Compound, Symmetry, Theory, 300 K effective density of valence-band states N_V [cm^-3], VB1–VB2 splitting in the spin channel of the VBM [eV], Depth of the opposite-spin valence-band top below the VBM [eV]
Rb3GdBr6, C2, r2SCAN+rVV10, 7.9e+20, 0.00, 0.00
Rb2CuCoBr6, P-1, r2SCAN+U+rVV10, 2.6e+19, 0.34, 0.24